DFT results

Formula & System & Theory & Remark & Formation energy at the electrode's Fermi level (against double hcp La and hcp Ti) [eV] \\
\hline
La-for-Ti substitution in the TiN(001)/a-HfO$_{2}$/TiN(001) stack (excess O: 5.2 nm⁻²) & distance to the outermost electrode plane 1.2 Å, interface 1, neighbours: 5 N, 1 O, sheet density 8.6×10¹³ cm⁻² & DFT-r2SCAN & one site in one model; includes a wider rearrangement of the stack; not checked against measurements & -0.25 \\